| Compound | Symmetry | Theory | Remark | Highest phonon wavenumber at q = 0 (without LO–TO splitting) [cm^-1] |
|---|---|---|---|---|
| Sr$_2$Cu$_2$HfSe$_5$ | C2/m | PBEsol | without LO-TO splitting | 215 |
| rhombohedral nickel trifluoride | R$\bar{3}$c | MACE-MPA-0 (machine-learned potential) | without LO-TO splitting | 400 |